{"formula": "orthorhombic MgCd3SeTe3", "sg": "Amm2", "xc": "GGA-PBEsol", "calculated electronic band gap [eV]": 0.65}
{"formula": "tetragonal PbBiSe2F", "sg": "P4/nmm", "case": "in the unit cell of BaBiSe2F", "xc": "SCAN+rVV10", "calculated electronic band gap [eV]": 0.85}